DFT results

Mg3CdTe4 (P-43m), Sn on Cd's site, an ordered alloy, with the pure elements as reservoirs / hybrid DFT (HSE06) (remark: not checked against measurements) / formation energy with Fermi level in mid gap 1.61 eV / most stable charge with Fermi level in mid gap 0.00 e / formation energy with Fermi level at valence band top (charge +2) -0.46 eV / formation energy with Fermi level at valence band top (charge +1) 0.36 eV / formation energy with Fermi level at valence band top (charge 0) 1.61 eV
luzonite Ga₃AlAs₄, aluminum-site bismuth, an ordered alloy, with the pure elements as reservoirs / r2SCAN with HSE06 band edges (remark: not checked against measurements) / formation energy with Fermi level in mid gap 2.94 eV / most stable charge with Fermi level in mid gap 1 e
tetragonal MgZnSe₂ (P-4m2), magnesium-site copper, an ordered alloy, with the pure elements as reservoirs / hybrid DFT (HSE06) (remark: not checked against measurements) / formation energy with Fermi level in mid gap 2.54 eV / most stable charge with Fermi level in mid gap -1 e / formation energy with Fermi level at valence band top (charge +1) 2.87 eV / formation energy with Fermi level at valence band top (charge 0) 2.92 eV / formation energy with Fermi level at valence band top (charge -1) 4.01 eV
rhombohedral Bi₂Te₃ (R-3m), tellurium-site phosphorus, on the 6c site with 3 Bi + 2 Te neighbours at a mean 3.36 Å, with the pure elements as reservoirs / r2SCAN+rVV10 with HSE06 band edges (remark: not checked against measurements) / formation energy with Fermi level in mid gap 1.13 eV / most stable charge with Fermi level in mid gap -1 e
tetragonal PbTiO₃ (P4mm), titanium-site lithium, with the pure elements as reservoirs / rev-vdW-DF2 with HSE06 band edges (remark: not checked against measurements) / formation energy with Fermi level in mid gap 4.48 eV / most stable charge with Fermi level in mid gap -3 e
Ga3AlP4 (P-43m), Zn on Ga's site, an ordered alloy, with the pure elements as reservoirs / hybrid DFT (HSE06) (remark: not checked against measurements) / formation energy with Fermi level in mid gap 0.46 eV / most stable charge with Fermi level in mid gap -1 e / formation energy with Fermi level at valence band top (charge -1) 1.61 eV
GaAl3P4 (P-43m), Li on Ga's site, an ordered alloy, with the pure elements as reservoirs / rev-vdW-DF2 with HSE06 band edges (remark: not checked against measurements) / formation energy with Fermi level in mid gap 1.40 eV / most stable charge with Fermi level in mid gap -2 e
ζ-Nb₂O₅, interstitial platinum, with the pure elements as reservoirs / r2SCAN with HSE06 band edges (remark: a lower state may be missing; an unsure finite-size correction; not checked against measurements) / formation energy with Fermi level in mid gap 0.58 eV / most stable charge with Fermi level in mid gap 4 e
ZrSiO4 (I41/amd), Pt on Si's site, with the pure elements as reservoirs / hybrid DFT (HSE06) (remark: a hybrid suits this metal reservoir poorly; not checked against measurements) / formation energy with Fermi level in mid gap 10.85 eV / most stable charge with Fermi level in mid gap -1 e / formation energy with Fermi level at valence band top (charge +2) 8.78 eV / formation energy with Fermi level at valence band top (charge +1) 9.45 eV / formation energy with Fermi level at valence band top (charge 0) 10.99 eV / formation energy with Fermi level at valence band top (charge -1) 14.08 eV
cubic Al₄Sb₃As (P-43m), arsenic-site bismuth, an ordered alloy, with the pure elements as reservoirs / rev-vdW-DF2 with HSE06 band edges (remark: not checked against measurements) / formation energy with Fermi level in mid gap 1.12 eV / most stable charge with Fermi level in mid gap 0.00 e
Dy2O3 (Ia-3), interstitial Cr, with the pure elements as reservoirs / rev-vdW-DF2 with HSE06 band edges (remark: a lower state may be missing; an unsure finite-size correction; the guest's 4f shell is frozen; not checked against measurements) / formation energy with Fermi level in mid gap 2.00 eV / most stable charge with Fermi level in mid gap 3 e
monoclinic YAl₃N₄ (Cm), yttrium-site barium, an ordered alloy, with the pure elements as reservoirs / r2SCAN with HSE06 band edges (remark: not checked against measurements) / formation energy with Fermi level in mid gap 5.67 eV / most stable charge with Fermi level in mid gap -1 e
triclinic Ge₄Se₃S (P-1), germanium-site tantalum, an ordered alloy, on the 2i site with 1 S + 2 Se neighbours at a mean 2.53 Å, in the growth that favours it most, with chemical potentials relative to the elements of -2.44 eV for Ta and 0 eV for Ge / r2SCAN+rVV10 with HSE06 band edges (remark: not checked against measurements) / formation energy with Fermi level in mid gap 3.18 eV
triclinic Ge₄SeS₃ (P-1), interstitial magnesium, an ordered alloy, with the pure elements as reservoirs / r2SCAN+rVV10 with HSE06 band edges (remark: a lower state may be missing; the guest may have taken a host atom's site; not checked against measurements) / formation energy with Fermi level in mid gap -0.08 eV / most stable charge with Fermi level in mid gap 0.00 e
orthorhombic Ta₃N₅, interstitial platinum, with the pure elements as reservoirs / rev-vdW-DF2 with HSE06 band edges (remark: a lower state may be missing; not checked against measurements) / formation energy with Fermi level in mid gap 1.13 eV / most stable charge with Fermi level in mid gap 2 e
wurtzite CdSe, interstitial platinum, with the pure elements as reservoirs / hybrid DFT (HSE06) (remark: a lower state may be missing; a hybrid suits this metal reservoir poorly; not checked against measurements) / formation energy with Fermi level in mid gap 1.51 eV / most stable charge with Fermi level in mid gap 0.00 e / formation energy with Fermi level at valence band top (charge +2) 0.56 eV / formation energy with Fermi level at valence band top (charge +1) 0.94 eV / formation energy with Fermi level at valence band top (charge 0) 1.51 eV